Task: estimate the r2SCAN+D3(BJ) result for substitutional vanadium on the Al site in FeSi-type PtAl (1 in 32).
Answer: substitutional energy 1.73 eV

Q: What does optB88-vdW give for Al substituting for Ga in Mg2RhGa in P63/mmc (1 in 8) (remark: doubtful: it includes the strain energy of another functional's geometry)?
A: The substitutional energy is -0.24 eV.

Q: What does DFT (LDA) give for Pb substituting for Cu in CuCdAlTe3 in Cm (1 in 6) (remark: doubtful: it includes the strain energy of another functional's geometry)?
A: The substitutional energy is 1.45 eV.

Task: estimate the DFT-HSE06 result for Cl substituting for S (site 2 of 2) in BaHf4S8 in R-3m (1 in 16) (remark: doubtful: it includes the strain energy of another functional's geometry).
Answer: substitutional energy 0.73 eV

Task: estimate the DFT-r2SCAN result for Cd substituting for Zn in Mn3ZnC in Pm-3m (1 in 7).
Answer: substitutional energy 0.22 eV

Task: estimate the DFT-r2SCAN result for substitutional Se on the Cl site (site 1 of 2) in Na<sub>2</sub>PbMnCl<sub>6</sub> in R3, no. 146 (1 in 24).
Answer: substitutional energy 2.69 eV

Task: estimate the PET-OMat-S (machine-learned potential) result for substitutional Mo on the Ru site in ruthenium dinitride (RuN<sub>2</sub>) in Pnnm, no. 58 (1 in 8).
Answer: substitutional energy -0.79 eV

Task: estimate the DFT-r2SCAN result for substitutional Mn on the Si site in ditantalum silicide (Ta<sub>2</sub>Si) in I4/mcm, no. 140 (1 in 8).
Answer: substitutional energy 1.42 eV